Simulation summary

[PBEsol] Ge2SeTe, Li substituting for Ge (3-fold site) in a sheet, 5.56% Li (remark: doubtful): E_vac − EF = 4.38 eV